DFT results

wurtzite GaN (space group P63mc), Ge on Ga's site next to a vacancy of Ga, charge +1, spin 3/2, about C1 symmetry; PBEsol on HSE06 geometries (remark: the ground state is unsure); net spin on all the Ga atoms 0.01 electrons; net spin on all the Ge atoms 0.00 electrons; net spin on all the N atoms 2.99 electrons
ZnGaInO4 (space group P2/m, No. 10), Tc-on-Ga substitution, ordered Ga/Zn rows, net charge +2, S = 1 spin state, roughly Cs-symmetric; HSE; net spin on all the Ga atoms 0.01 electrons; net spin on all the In atoms 0.01 electrons; net spin on all the O atoms 0.49 electrons; net spin on all the Tc atoms 1.49 electrons; net spin on all the Zn atoms 0.01 electrons
β-Ga2O3, Mg-on-Ga substitution complexed with an O monovacancy, spin-1/2 center with net charge 0 and roughly C1 symmetry, on the oxygen site surrounded by 3 Ga at 1.91 Å on average and the gallium site surrounded by 6 O at 2.00 Å on average; DD-PBE0 on HSE06 geometries (remark: this charge is never the stable one); net spin on all the Ga atoms 0.60 electrons; net spin on all the Mg atoms 0.06 electrons; net spin on all the O atoms 0.34 electrons